zircon-type ScPO4 (space group I41/amd) / derived from HSE06, and from the study of self-trapping (r2SCAN, with the carrier's self-interaction removed), with any spin-orbit correction / theoretical band gap (including any spin-orbit correction) minus the self-trapped hole level depth 5.33 eV
Ga₄SiC₄ (space group P6₃mc) / r²SCAN / cell volume per atom 11.9 A^3/atom
Ba6ZrS8 (space group Fm-3m) / HSE06 / theoretical energy gap 3.16 eV
Ra₃Er₂O₅Br₂ (space group I4/mmm) / r²SCAN / cell volume per atom 21.8 A^3/atom
Ba2YInSe5 (space group Cmc21), (021) surface / r²SCAN (remark: perhaps lowered by a distortion) / specific surface energy 0.51 J/m^2
BaMn(CO₃)F₂ (space group P6₃/m), V_{O}⁰ / r2SCAN+U / change in net spin moment caused by a single vacancy 0.00 μB
ThFe₄Co(213̄2) surface (space group P6̄m2) / r²SCAN / specific surface energy 2.09 J/m^2
LiSnTe₂ (space group C2/c) / r²SCAN / B_0 33 GPa
KCaI3 (space group Cmcm) / r2SCAN+U, scaled to measurement / Mn²⁺ emission energy (r2SCAN+U) 2.08 eV
HfZrO4 (space group P-1) / r²SCAN / formation energy from the elements -3.80 eV per atom
TaIr(100) surface (space group Pmma) / the study of adsorption in BEEF-vdW (on RPBE's structures) / standard deviation of the hydrogen adsorption energy over the BEEF-vdW ensemble 0.10 eV
RbWCl6 (space group C2/c) / r²SCAN / volumetric mass density 3.60 g/cc / energy relative to competing phases -11 meV per atom / crystal binding energy relative to isolated atoms 3.47 eV per atom
CuInSeS(012) surface (space group I2₁2₁2₁) / r²SCAN / specific surface energy 0.50 J/m^2
Y₁₁Mg₉Co₄(100) surface (space group Cmmm) / r²SCAN / E_vac − E_F 3.09 eV
YHf2N3 (space group P-3m1), dilute Cu solute / r²SCAN / enthalpy of dissolution per Cu atom 1.84 eV / solution energy of Cu at the solubility limit 1.84 eV / misfit volume of Cu -3.5 Å³ / change in heat of solution ΔH_sol on going from the elemental reference to saturation 0.00 eV
sulvanite Cu3NbTe4 (space group P-43m) / r2SCANh / magnetization M 0.00 Bohr magnetons per atom